{"formula": "rubidium lithium chromium oxide RbLiCrO4", "sg": "#159", "xc": "optB88-vdW", "calculated largest Eg near the Fermi energy [eV]": 2.939, "calculated HOMO-LUMO energy gap ΔEHL [eV]": 2.939}